Task: estimate the r2SCAN-D4//ωB97X-D3(BJ) result for the gas-phase dissociative electron attachment e⁻ + AlMeBr → AlMe + Br⁻ (remark: not checked against measurements).
Answer: thermochemical onset at 0 K -0.03 eV